crystal & space group & case & functional & remark & result \\
\hline
reaction Mo(N(CH3)2)N* → Mo(N(CH3)2)* + N* on Mo/N-terminated β-Mo2N(001) & - & - & harmonic transition-state theory on rev-vdW-DF2 & this method missed its lab check on barriers & log10 k$_{fwd}$ (s⁻¹) at 200 °C 0.4; log10 k$_{fwd}$ (s⁻¹) at 300 °C 2.6; log10 k$_{fwd}$ (s⁻¹) at 400 °C 4.1; log10 of the backward rate constant in site⁻¹ s⁻¹ at 300 °C and unit coverages 6.4 \\
α-Al$_{2}$O$_{3}$ (surface orientation (0001), no adsorbates) & - & ordered monolayer of the sulfonic acid C12H26O3S (R-SO3H → RSO3* + H*, R = dodecyl, H* on a surface anion), 2.56 × 10¹⁴ molecules/cm², 1 per cell & rev-vdW-DF2 & this kind of calculation missed its lab check & monolayer thickness (top atom of the uncoated surface to top atom of the molecules, excluding H) 10.2 Å \\
gas-phase reaction Ca(iPr-amd)2 + H2O → Ca(OH)(iPr-amd) + HiPr-amd & - & iPr-amd: N,N'-diisopropylacetamidinato & r2SCAN-D4//PBE0-D3(BJ) & not checked against measurements; the saddle lies below the separated products; the reactants first form a complex; the barrier from the reactants' complex may be much higher & enthalpy of activation at 298 K (one step, relative to separated reactants) -80.7 kJ/mol \\
D022 Al3Hf(112) with one adsorbed C atom per cell & - & 116 Å² surface cell & LAK + Boltzmann transport & the same calculation in r2SCAN missed its lab check on pure metals & complement of the specularity parameter, 1 - p (0 for specular scattering) 0.899; resistivity increase due to surface scattering times film thickness, per surface, for thick films, averaged over the direction of current flow 23.76 μΩ cm nm; one surface's contribution to (ρ − ρ$_{0}$)d in a thick film with current along [11$\bar{1}$] 29.44 μΩ cm nm; one surface's contribution to (ρ − ρ$_{0}$)d in a thick film with current along [1$\bar{1}$0] 18.09 μΩ cm nm; diffuse-scattering cross-section of a single defect 21.0 Å²; Δ(ρt) relative to the clean surface, per defect per nm² 5.56 μΩ cm nm \\
NbI$_{3}$ & P6$_{3}$/mcm & - & optB88-vdW//rev-vdW-DF2 & not checked against measurements; has imaginary modes; open d shells are described poorly without a U & ΔH$_{f}$(298 K) from Nb(s) and I2(g, 1 bar), harmonic approximation -0.796 eV atom⁻¹ \\
beta-Si$_{3}$N$_{4}$ & - & Cr on the Si site (Cr$_{\mathrm{Si}}$), charge 0, spin 1, about Cs symmetry, nucleus: N with 2 Si at 1.73 Å and 1 Cr at 1.79 Å, 1.79 Å from the atom with the most spin & HSE & - & ¹⁴N HFC principal value A$_{ii}$ (lowest in magnitude) -4.47 MHz; principal component of A(¹⁴N) with the second-largest magnitude -6.22 MHz; ¹⁴N hyperfine A-tensor eigenvalue with the largest absolute value -6.45 MHz; part of the ¹⁴N hyperfine constant a$_{iso}$ due to core-electron spin polarization 1.23 MHz \\
transition state for diffusion of F into the Si-terminated C54-TiSi2(111) surface & - & axes a < b < c, the most weakly bound atom of an adsorbed layer of 10.3 F atoms/nm² (7 per cell), with the others left on the surface, between its most stable site up to 2.15 Å deep and that 2.15 to 4.3 Å deep & rev-vdW-DF2 & the clean surface is partly reconstructed; the layer reconstructs the surface, and other reconstructions may be lower; the saddle leads to a state with a displaced host atom & Δz of F from the topmost clean-surface atoms (positive outward) -3.26 Å; d$_{min}$(F–Si) 2.01 Å; d$_{min}$(F–Ti) 2.08 Å; distance between F and its nearest F neighbour in the adsorbed layer 5.32 Å; q$_{Bader}$(F) -0.92 e \\
gas-phase reaction Al(C2H5)3 → Al(C2H5)2 + C2H5 & - & - & ωB97M-V//PBE0-D3(BJ) & not checked against measurements & Δ$_{r}$H(298 K) 329.0 kJ/mol \\
anti-CdI2-type Ti$_{2}$O & - & r²SCAN geometry & LAK + Boltzmann transport with a constant relaxation time & the same calculation in r2SCAN missed its lab check on Hall coefficients for a constant mean free path; a component's sign depends on the scattering that is assumed & 295 K ordinary Hall coeff. (low field, B along a, − for electrons, + for holes) -4.05 ×10⁻¹⁰ m³/C; low-field ordinary R$_{H}$ (295 K, H ∥ c) -1.74 ×10⁻¹⁰ m³/C; ordinary Hall coefficient R$_{0}$ in the weak-field limit at 295 K, averaged over directions (negative for electron-like carriers) -3.28 ×10⁻¹⁰ m³/C \\
gaseous Hf(OSiH2OSiH2OSiH2OCH3)(CH3O)2Cp & - & - & ωB97X-D3(BJ) & a species has a lower, rearranged form & total dipole moment 3.24 D \\
layered hexagonal (held flat) GaN with Ca on 4.17% of the cation sites and Ti on 4.17% of the cation sites & - & stress-free, one quasi-random Ga44Ca2Ti2N48 cell & GGA-PBEsol & the same calculation in HSE06 missed its lab check & calculated band gap (counting any defect levels) 1.44 eV \\
monoclinic HfO2 & P21/c & interstitial Fe, charge +3, spin 3/2, about Ci symmetry, nucleus: Hf with 7 O at 2.03 to 2.23 Å, 3.01 Å from the atom with the most spin, mean of 2 alike & r2SCAN on HSE06 geometries & hardly checked against measurements for such a metal; the isotropic part lacks core polarization & ¹⁷⁷Hf isotropic hyperfine parameter a$_{iso}$ 4.84 MHz; axial hyperfine constant b of hafnium-177 with A∥ = a + 2b 0.41 MHz \\
the (41-52) twin boundary in WC-type TaN & - & - & GGA-PBEsol & not checked against measurements; a lower structure may exist & grain boundary energy 3.266 J/m² \\
germanium adatom on a free-standing trigonal-prismatic (2H) MoS$_{2}$ monolayer & - & - & r2SCAN+rVV10 & the carrier is lower when delocalised; such values missed their lab check & transition level ε(0/-) measured from the VBM 2.31 eV; transition level ε(0/-) measured down from the CBM -0.54 eV; charge-state transition energy E(0/-1) on the absolute vacuum scale -3.85 eV \\
low-density amorphous structure of InGaZnO$_{4}$ at 5.53 grams per cubic centimetre & - & Zn atom (bonded to 4 O at 1.94 to 2.04 Å) (the 2nd highest in coupling of 3 such), defect-free quenched configuration #1 & r²SCAN & such values missed their lab check; a learned potential made the glass & QCC C_Q for Zn-67 12.7 MHz; electric-field-gradient (EFG) asymmetry η 0.78 \\
bare TiN(100) slab & - & reaction Mo(C6H6)2 → C12H11Mo* + H* (by C-H scission, on the surface's metal atoms), lateral cell area 1.16 nm², under 10 Pa of gas & transition-state theory on r2SCAN+rVV10 & this method missed its lab check on sticking probabilities & activation energy for reaction out of the adsorbed state from the Arrhenius equation at 250 °C 1.10 eV; log10 of the pre-exponential factor for the reaction from the adsorbed state in s⁻¹ at 250 °C 12.4; decadic logarithm of the rate coefficient in s⁻¹ for reaction out of the adsorbed state at 250 °C 1.7 \\
ZnCl$_{2}$* dissociation to ZnCl* + Cl* at the (111) surface of rhodium & - & - & r2SCAN+rVV10//rev-vdW-DF2 & the same calculation in rev-vdW-DF2 missed its lab check; the slab's lower magnetic state isn't used & activation energy from the adsorbed reactant 0.16 eV; transition-state energy relative to the gas-phase reactant -2.11 eV \\
amorphous oxide with a metal composition of In:Ga:Zn = 5:1:3 & - & O atom (bonded to 2 In and 1 Zn; 2.59 Å from the defect) at interstitial H (charge +1; as a hydroxyl; nearest metals Zn at 2.3 Å, Zn at 2.6 Å, In at 2.6 Å, In at 2.6 Å and Ga at 2.8 Å) & LAK on r2SCAN geometries & such values missed their lab check; a learned potential made the glass & NQCC C_Q for ¹⁷O 3.76 MHz \\
clean (110) surface of tungsten & - & reaction HfCp(OMe)3 → C8H13HfO3* + H* (by C-H scission; HfCp(OMe)3 = (cyclopentadienyl)trimethoxohafnium) at a full inhibitor layer of acetic acid (bound by AcOH → C2H3O2* + ½ H2; 7.4 per nm²), less one molecule per cell,, 1.48 nm² periodic slab model & r2SCAN+rVV10 & not checked against measurements & ΔE$_{TS}$ (vs. separated reactants) 1.30 eV; E$_{TS}$ − E$_{IS}$, with the adsorbed state as initial state (IS) 1.73 eV; ΔE$_{TS}$ = E$_{TS}$(with inhibitor) − E$_{TS}$(without inhibitor), best site on each surface 4.59 eV \\
indium vacancy complexed with hydrogen in the vicinity of the interface of amorphous Al$_{2}$O$_{3}$ with bixbyite-type In$_{2}$O$_{3}$(001) & - & 3.7 Å deep in bixbyite-phase In$_{2}$O$_{3}$, relative to interface 1 & r²SCAN & one site in one model; a metastable level in HSE06; the same calculation in HSE06 missed its lab check & ε(+1/0) − E$_{VBM}$ of bixbyite In$_{2}$O$_{3}$ 0.94 eV; ε(0/-1) − E$_{VBM}$ of bixbyite In$_{2}$O$_{3}$ 0.33 eV; ε(-1/-2) − E$_{VBM}$ of bixbyite In$_{2}$O$_{3}$ 0.64 eV \\
InMe3 adsorbed on Ge(100)-(2×1), with one OH and one H on each dimer, and every OH on the same side of the row & - & coverage 0.78 per nm², intact & r2SCAN+rVV10 & at best metastable, as a reacted form is lower in r2SCAN+rVV10 & net atoms-in-molecules (Bader) charge on the adsorbate -0.04 e; vacuum level shift upon adsorption 0.26 eV \\
non-crystalline In-Zn oxide of metal composition In:Zn = 1:1 & - & O atom (bonded to 1 In and 3 Zn; 3.34 Å from the defect) at interstitial H (charge -1; as H on metal; nearest metals Zn at 1.7 Å, Zn at 1.8 Å, In at 2.2 Å, Zn at 3.3 Å and Zn at 3.3 Å) & r²SCAN & not checked against measurements; a learned potential made the glass; usually not the lowest form at this charge; includes a lasting rearrangement of the glass; without the cell's charged background, about 0.2 eV higher per unit of positive charge; with the core hole its sign may differ & initial-state ΔBE(O 1s) vs. the O mean in the defect-free film 0.00 eV; defect-induced initial-state shift in the O 1s binding energy of the same atom 0.15 eV \\
Ge-doped antipolar orthorhombic Pbca Hf$_{0.5}$Zr$_{0.5}$O$_{2}$ with 6.25% of the cation sites occupied by Ge & - & ε$_{xx}$ = ε$_{yy}$ = -3% referred to the polar phase's (001) plane, this phase's own lowest-energy orientation, one SQS realization, Hf$_{15}$Zr$_{15}$Ge$_{2}$O$_{64}$ & r2SCAN+rVV10 & - & effective coordination number around O 3.3; average first-shell bond length of O 2.115 Å \\
thermal ALD of NiAl on Al/Ni-terminated NiAl(110) from NiCp(NO), then AlH3(N(CH3)3) & - & doses: 10 Pa for 2 s then 100 Pa for 10 s, with 5 s purges & a mean-field microkinetic model on optB88-vdW//rev-vdW-DF2 (worse than guessing on published processes) & this model missed its lab check; the model has no sink for the precursor's carbon, so any that stays limits growth; saturation is unsure, as dense layers rebuild the surface; the cycles deposit an excess of the co-reactant's metal, with solid Al2O3 favoured; the co-reactant alone keeps depositing its own metal & net Al deposition per ALD cycle at 200 °C 5.8e+06 atoms/nm²; net Ni deposition per ALD cycle at 200 °C 0.00 atoms/nm² \\
h-BN & P6$_{3}$/mmc & H interstitial (H$_{\mathrm{i}}$), experimental lattice constants, q = +1, C_3v point group & GGA-PBEsol & - & d(H–N) at the defect 1.058 Å; H···N distance from the defect H atom to the nearest acceptor it points toward 2.462 Å \\
RuF4⁻ + F dissociation channel of electron attachment to an isolated RuF5 molecule & - & - & ωB97M-V//ωB97X-D3(BJ) & not checked against measurements & thermodynamic threshold energy at 0 K -2.09 eV \\
dissociation step *CC(C)O → *CCO + *C on the (110) facet of Mo & - & - & harmonic transition-state theory on RPBE//rev-vdW-DF2 & - & log10 k$_{fwd}$ (s⁻¹) at 200 °C 9.8; log10 k$_{fwd}$ (s⁻¹) at 300 °C 10.6; log10 k$_{fwd}$ (s⁻¹) at 400 °C 11.2; log10 of the backward rate constant in site⁻¹ s⁻¹ at 300 °C and unit coverages 3.0 \\
pristine (0001) facet of Co & - & ordered monolayer of the phosphonic acid C6H7O3P (R-PO(OH)2 → RPO3* + H2, R = phenyl) & optB88-vdW on rev-vdW-DF2 geometries & this kind of calculation missed its lab check & packing density with the lowest energy per molecule among 3.17, 3.81 and 4.76 4.76 molecules/nm² \\
a 7-layer stack of MoSe2 in AbA BcB CaC AbA BcB CaC AbA stacking & - & sites lettered from the bottom, anions in capitals & LDA & not checked against measurements & perpendicular separation of neighbouring atomic planes across the gap between layers 1 and 2 from the bottom 3.040 Å; perpendicular separation of neighbouring atomic planes across the gap between layers 2 and 3 from the bottom 3.043 Å; perpendicular separation of neighbouring atomic planes across the gap between layers 3 and 4 from the bottom 3.043 Å; perpendicular separation of neighbouring atomic planes across the gap between layers 4 and 5 from the bottom 3.043 Å; perpendicular separation of neighbouring atomic planes across the gap between layers 5 and 6 from the bottom 3.043 Å; perpendicular separation of neighbouring atomic planes across the gap between layers 6 and 7 from the bottom 3.041 Å \\
non-crystalline HfO$_{2}$ layer over a non-crystalline InGa$_{3}$Zn$_{2}$O$_{8}$ underlayer & - & O atom (bonded to 1 N at 1.49 Å, 1 Ga at 1.91 Å and 1 Zn at 2.19 Å; bonded to the added N; 6.0 Å into the amorphous InGa3Zn2O8 from the interface) at an O vacancy with added N (charge +1; 6.7 Å into the amorphous InGa3Zn2O8 from the interface) in a stack & HSE & one small model of the interface; includes a wider rearrangement of the stack & ground-state intrinsic atomic orbital (IAO) charge on the oxygen atom -0.55 e \\
wz-GaN with a cation-site Gd concentration of 16.7% & - & (0001) film, equibiaxial strain +3%, one SQS realization (Ga$_{40}$Gd$_{8}$N$_{48}$), lowest unconstrained path found for polarization switching in 48 f.u. & r²SCAN & not checked against measurements & polarization reversal barrier 71.9 meV per formula unit \\
CH$_{2}$/Si(100)-(2×1)-H (one H bonded to each dimer atom) & - & molecular adsorption, coverage 0.85 nm⁻² & r2SCAN+rVV10 & at best metastable, as a reacted form is lower in r2SCAN+rVV10; a bond of the surface opens & shortest bond length between an C atom of the adsorbate and an Si atom of the surface 1.93 Å; largest change in C-H bond length on adsorption 0.016 Å \\